monoclinic HfO2, Ta_Hf–C_O complex, charge 0, spin 1/2, on the O site with 4 Hf at a mean 2.20 Å, about C1 symmetry, nucleus: Hf with 6 O at 2.03 to 2.25 Å and 1 C at 2.34 Å, 2.34 Å from the atom with the most spin
functional: DD-PBE0 on HSE06 geometries
remark: hardly checked against measurements for such a metal; this charge is never the stable one; the isotropic part lacks core polarization
Hf-177 isotropic HFCC: 85.8 MHz
axial part (A∥ − A_iso)/2 of the ¹⁷⁷Hf hyperfine tensor: 13.3 MHz